DFT results

Crystal, Space group, System, Method, Calculated energy gap [eV]
orthorhombic IrNiGe2, Pmc21, -, HSE, 0.00
Sr2ZnAl3, Cm, -, r²SCAN, 0.00
ZrTe2S, P21/m, -, r²SCAN+D3(BJ)-ATM, 0.00
cubic TiIrMgAl, F-43m, on the lattice of TiIrZnAl, evGW@r²SCAN, 1.48
Li2TlI3, P-4m2, at 4 GPa, HSE, 3.21
trigonal Sc2InGaO6, P-3m1, -, RS-DDH, 4.13
CsAcSe2, P63/mmc, -, optB86b-vdW, 2.39
hexagonal Ni2InSn, P-6m2, -, HSE, 0.00
tetragonal Zr3Pt4Sb4, I-42m, -, BLYP, 0.98
trigonal Sc3InGa2N6, P3m1, on the lattice of Sc3InAl2N6, evGW0@PBEsol, 1.52
orthorhombic K5H4Cl, Immm, on the lattice of Rb5H4Cl, SOGGA, 3.27
rhombohedral Cu3Sn2Pb, R32, on the lattice of Ir3Sn2Pb, HSE, 0.00
SrZnP, C2/m, on the lattice of CaZnP, mBEEF, 1.04
hexagonal MoCu3, P63/mmc, -, r²SCAN, 0.00
cubic Sr6SnGeNF, F-43m, on the lattice of Sr6SnPbNF, GW (G0W0@r²SCAN), 0.50
SrO2, Immm, +1% uniaxial strain along [100], DD-r²SCANH, 5.99